Q: What does DD-PBE0 on HSE06 geometries give for Cl on O's site next to a vacancy of Al in α-Al2O3 in R-3c (charge +1, spin 1/2, about C1 symmetry, nucleus: Al with 5 O at 1.77 to 2.05 Å and 1 Cl at 2.57 Å, 4.8 Å from the atom with the most spin) (remark: the ground state is unsure)?
A: The quadrupole coupling eQVzz/h of ²⁷Al is 6.45 MHz and the net spin on the atom (in its Voronoi cell) is 0.008 electrons.

Q: What does r²SCAN on HSE06 geometries give for the complex formed by the Al vacancy and the N vacancy in wurtzite aluminium nitride (charge +3, spin 3/2, about Cs symmetry, nucleus: Al with 4 N at 1.87 to 1.89 Å, 1.89 Å from the atom with the most spin, mean of 2 alike, the lower in isotropic coupling's size of 2 such) (remark: a state with opposed spins is lower; the ground state is unsure)?
A: The quadrupole coupling eQVzz/h of ²⁷Al is 2.98 MHz and the net spin on the atom (in its Voronoi cell) is -0.002 electrons.